Simulation summary

The reaction nPrCOOH → C4H7O2* + H* (by O-H scission, with the H going to the surface's N; nPrCOOH = butanoic acid) on bare TiN(100) slab (1.16 nm² cell) was studied in r²SCAN+rVV10, where its H-N distance of the bond formed in the reaction, in the product geometry equals 1.02 Å.